DFT results

At the optB88-vdW//rev-vdW-DF2 level, Ni(CH$_{2}$CHCH$_{2}$)$_{2}$* → Ni(CH$_{2}$CHCH$_{2}$)* + CH$_{2}$CHCH$_{2}$* over NiSi(111) terminated by Ni and Si, I precoverage 5.2 nm⁻² (in-plane cell area 1.16 nm²) (remark: the same calculation in rev-vdW-DF2 missed its lab check on clean surfaces' barriers; the saddle has no imaginary mode on a rigid slab; the surface itself rearranges) shows an E$_{a}$,app (from the gas-phase reactant) of -0.65 eV and a change in transition-state energy from the clean surface, with both energies relative to the gas of 1.93 eV.
At the ωB97M-V/SMD//B3LYP-D4 level, the breaking of the Si-N bond in a cluster model of SiCN, SiF$_{3}$-NHCH$_{3}$, by HF with H$_{3}$O⁺ participation in the aqueous phase (with 3 extra water molecules treated explicitly, 1 mol L⁻¹ preassembled etchant, via an associative pathway) (remark: this method missed its lab check; no saddle was found, so a constrained structure stands in for it) shows an electronic energy of the Si–O bond-forming first transition state with respect to the separated reactants of -22.5 kJ mol⁻¹ and a ΔE(TS2) relative to separated reactants, Si-F bond formation with H transfer of -93.7 kJ mol⁻¹.